hexagonal DyZnSi (space group P$\bar{6}$m2) was studied in MACE-MPA-0 (machine-learned potential), where its shear modulus (Hill average) equals 63.26 GPa, its Young's modulus (Hill average) equals 153.7 GPa, its elastic constant C11 equals 200.0 GPa, its elastic constant C12 equals 52.66 GPa, its elastic constant C13 equals 47.41 GPa and its elastic constant C33 equals 130.1 GPa.

monoclinic Fe$_{2}$Ir (space group C2/m) was studied in PET-OMat-S (machine-learned potential), where its shear modulus (Hill average) equals 85.89 GPa, its Young's modulus (Hill average) equals 220.2 GPa, its Poisson's ratio (Hill average) equals 0.282, its longitudinal speed of sound in a polycrystal equals 4.623 km/s, its transverse speed of sound in a polycrystal equals 2.547 km/s and its elastic Debye temperature equals 362.2 K.

tetragonal CaFeCoC$_{2}$ (space group I$\bar{4}$m2) was studied in PET-OMat-S (machine-learned potential), where its shear modulus (Hill average) equals 68.65 GPa, its Young's modulus (Hill average) equals 176.1 GPa, its elastic constant C11 equals 300.9 GPa, its elastic constant C12 equals 103.1 GPa, its elastic constant C13 equals 61.07 GPa and its elastic constant C33 equals 198.5 GPa.

Cd3Sn3S4Se2 (space group C2/m) was studied in PET-MAD-S 1.6 (machine-learned potential), where its shear modulus (Hill average) equals 24.87 GPa, its Young's modulus (Hill average) equals 65.07 GPa, its Poisson's ratio (Hill average) equals 0.308, its longitudinal speed of sound in a polycrystal equals 3.928 km/s, its transverse speed of sound in a polycrystal equals 2.069 km/s and its elastic Debye temperature equals 241.0 K.

Within DFT-PBEsol, NiVO4 (space group C2/m) (remark: doubtful) is found to have a shear modulus (Hill average) of 60.63 GPa, a Young's modulus (Hill average) of 162.4 GPa, a Poisson's ratio (Hill average) of 0.339, a longitudinal speed of sound in a polycrystal of 7.448 km/s, a transverse speed of sound in a polycrystal of 3.674 km/s and an elastic Debye temperature of 557.3 K.

AgIn3As2S2 (space group P-4m2) was studied in DFT-PBEsol, where its shear modulus (Hill average) equals 20.02 GPa, its Young's modulus (Hill average) equals 54.02 GPa, its elastic constant C11 equals 97.09 GPa, its elastic constant C12 equals 34.89 GPa, its elastic constant C13 equals 50.39 GPa and its elastic constant C33 equals 72.78 GPa.

monoclinic BiSbSeTe$_{2}$ (space group C2) was studied in DFT-PBEsol, where its shear modulus (Hill average) equals 7.00 GPa, its Young's modulus (Hill average) equals 19.30 GPa, its Poisson's ratio (Hill average) equals 0.378, its longitudinal speed of sound in a polycrystal equals 2.221 km/s, its transverse speed of sound in a polycrystal equals 0.983 km/s and its elastic Debye temperature equals 105.8 K.

Within SevenNet-0 (machine-learned potential), tetragonal CrPt$_{2}$ (space group I4/mmm) is found to have a shear modulus (Hill average) of 70.27 GPa, a Young's modulus (Hill average) of 194.3 GPa, a Poisson's ratio (Hill average) of 0.383, a longitudinal speed of sound in a polycrystal of 4.615 km/s, a transverse speed of sound in a polycrystal of 2.013 km/s and an elastic Debye temperature of 280.1 K.

orthorhombic Co$_{3}$Pd$_{2}$Ni (space group Imma) was studied in EAM (force field) (remark: doubtful: it relaxed to a cell whose proportions differ from the given one's by over 8%), where its shear modulus (Hill average) equals 54.46 GPa, its Young's modulus (Hill average) equals 147.8 GPa, its Poisson's ratio (Hill average) equals 0.357, its longitudinal speed of sound in a polycrystal equals 4.972 km/s, its transverse speed of sound in a polycrystal equals 2.346 km/s and its elastic Debye temperature equals 338.3 K.

Within PET-OMat-S (machine-learned potential), tetragonal FePt$_{6}$Cu (space group P4/mmm) is found to have a shear modulus (Hill average) of 72.29 GPa, a Young's modulus (Hill average) of 193.2 GPa, an elastic constant C11 of 261.4 GPa, an elastic constant C12 of 162.7 GPa, an elastic constant C13 of 166.1 GPa and an elastic constant C33 of 262.9 GPa.

Within SevenNet-l3i5 (machine-learned potential), hexagonal BaAg$_{2}$Ge$_{3}$ (space group P6/mmm) is found to have a shear modulus (Hill average) of 4.64 GPa, a Young's modulus (Hill average) of 13.56 GPa, an elastic constant C11 of 62.46 GPa, an elastic constant C12 of 56.48 GPa, an elastic constant C13 of 46.41 GPa and an elastic constant C33 of 100.2 GPa.

rhombohedral Mg$_{2}$ZrGeO$_{6}$ (space group R3) was studied in MACE-MPA-0 (machine-learned potential), where its shear modulus (Hill average) equals 90.51 GPa, its Young's modulus (Hill average) equals 230.4 GPa, its elastic constant C11 equals 297.9 GPa, its elastic constant C12 equals 113.5 GPa, its elastic constant C13 equals 102.5 GPa and its elastic constant C33 equals 288.5 GPa.

Pb7S5Se2 (space group R-3m) was studied in PET-OMat-S (machine-learned potential), where its shear modulus (Hill average) equals 25.22 GPa, its Young's modulus (Hill average) equals 64.37 GPa, its elastic constant C11 equals 79.64 GPa, its elastic constant C12 equals 25.82 GPa, its elastic constant C13 equals 37.96 GPa and its elastic constant C33 equals 68.43 GPa.

cubic Co$_{5}$O$_{8}$ (space group F$\bar{4}$3m) was studied in PET-OMat-S (machine-learned potential), where its shear modulus (Hill average) equals 59.94 GPa, its Young's modulus (Hill average) equals 157.4 GPa, its elastic constant C11 equals 196.3 GPa, its elastic constant C12 equals 112.0 GPa, its elastic constant C44 equals 75.89 GPa and its Poisson's ratio (Hill average) equals 0.313.

Within DFT (LDA), monoclinic molybdenum diselenide (space group C2/m) is found to have a shear modulus (Hill average) of 33.73 GPa, a Young's modulus (Hill average) of 84.21 GPa and a Poisson's ratio (Hill average) of 0.248.

Within MACE-MPA-0 (machine-learned potential), rhombohedral SrPdBi$_{2}$O$_{6}$ (space group R3) (remark: doubtful: the cell is unstable against strain in DFT) is found to have a shear modulus (Hill average) of 17.27 GPa, a Young's modulus (Hill average) of 48.79 GPa, an elastic constant C11 of 130.9 GPa, an elastic constant C12 of 111.5 GPa, an elastic constant C13 of 69.96 GPa and an elastic constant C33 of 100.6 GPa.